Simulation summary

| Compound | Space group | System | Theory | Computed Eg [eV] |
|---|---|---|---|---|
| Mo2Se3Te5W2 | No. 156 | uniaxial strain ∥ [0001]: -2% | HSE06@PBE | 0.86 |